Crystal; System; Theory; Remark; Optical permittivity perpendicular to c; Optical permittivity along c
wurtzite Al0.75Sc0.25N doped with 8.33% B on the cation sites; (0001) epitaxial film, +3% biaxial strain, alloy modeled by one Al32Sc12B4N48 SQS; r²SCAN; the same calculation in r2SCAN+rVV10 missed its lab check; 4.92; 5.13
wurtzite AlN doped with 16.7% Yb on the cation sites; σ = 0, single SQS configuration, Al40Yb8N48; HSE; the same calculation in r2SCAN+rVV10 missed its lab check; 4.50; 4.66
wurtzite GaN doped with 16.7% Y on the cation sites; (0001) epitaxial film, +3% biaxial strain, alloy modeled by one Ga40Y8N48 SQS; LDA; the same calculation in r2SCAN+rVV10 missed its lab check; 6.36; 6.32
wurtzite GaN doped with 8.33% Fe on the cation sites; σ = 0, single SQS configuration, Ga44Fe4N48; r2SCAN+rVV10; this method missed its lab check; 5.75; 5.93
Li and P co-doped wurtzite GaN (12.5% and 12.5% of cation sites, respectively); σ = 0, single SQS configuration, Ga36Li6P6N48; LDA; the same calculation in r2SCAN+rVV10 missed its lab check; 5.62; 5.82
wurtzite ZnO doped with 25% Ca on the cation sites; (0001) epitaxial film, -1% biaxial strain, alloy modeled by one Zn36Ca12O48 SQS; r²SCAN; the same calculation in r2SCAN+rVV10 missed its lab check; 3.89; 3.93
wurtzite AlN:Zr with 18.8% cation-site substitution and 6.25% of cation sites vacant for charge compensation; σ = 0, single SQS configuration, Al36Zr9N48; HSE; the same calculation in r2SCAN+rVV10 missed its lab check; 4.77; 4.97
Mg and Sn co-doped wurtzite AlN (16.7% and 16.7% of cation sites, respectively); σ = 0, single SQS configuration, Al32Mg8Sn8N48; GGA-PBEsol; the same calculation in r2SCAN+rVV10 missed its lab check; 5.18; 5.46